Computed values

hybrid DFT (HSE06) gives substitutional Hf on the Zr site in ZnPtIrZr in No. 119 (1-in-8 replacement) a density of states within about 0.4 eV of the Fermi level of 0.233 states/eV per atom.
DFT (PBEsol) predicts that AlZn<sub>2</sub>Pt in No. 194 has a density of states within about 0.4 eV of the Fermi level of 0.224 states/eV per atom.
DFT (r2SCAN) gives substitutional Pt on the Ni site in trinickel silicide in No. 194 (1-in-18 replacement) a density of states within about 0.4 eV of the Fermi level of 0.755 states/eV per atom.
DFT (PBEsol) predicts that Rh<sub>9</sub>Y<sub>2</sub>Ca in No. 12 has a density of states within about 0.4 eV of the Fermi level of 1.039 states/eV per atom.
HISS predicts that Ag<sub>3</sub>AuMg in No. 15 has a density of states within about 0.4 eV of the Fermi level of 0.227 states/eV per atom.
EV93 gives a neutral In-site vacancy (6-fold site) in In<sub>3</sub>Cu<sub>2</sub> in No. 164 (supercell of 30 atoms) a density of states within about 0.4 eV of the Fermi level of 0.347 states/eV per atom.
DFT (PBEsol) predicts that substitutional Co on the Rh site in In<sub>9</sub>Rh<sub>2</sub> in No. 14 (1-in-8 replacement) has a density of states within about 0.4 eV of the Fermi level of 0.355 states/eV per atom.
vdW-DF-cx gives substitutional Au on the Ni site (next to 4 Fe and 8 Ni) in Ni<sub>2</sub>Co<sub>2</sub>Fe in No. 107 (doped with 10% gold) a density of states within about 0.4 eV of the Fermi level of 1.105 states/eV per atom, a spin polarisation near the Fermi level of -50.11 %, a net spin moment of the cell of 34.29 μB and a largest spin moment on one atom of 2.599 μB.
HSEsol gives a neutral Sb-site vacancy in SnCsSb in No. 12 (supercell of 36 atoms) a density of states within about 0.4 eV of the Fermi level of 0.147 states/eV per atom.
DFT (r2SCAN) gives substitutional Na on the Pb site in plumbic oxide in No. 62 (1-in-8 replacement) a density of states within about 0.4 eV of the Fermi level of 0.926 states/eV per atom.
DFT (r2SCAN) gives ScAg8Zn2 in C2/m a density of states within about 0.4 eV of the Fermi level of 0.291 states/eV per atom.
HSEsol predicts that a neutral Ga-site vacancy in GaZr<sub>2</sub> in No. 194 (supercell of 36 atoms) has a density of states within about 0.4 eV of the Fermi level of 0.765 states/eV per atom.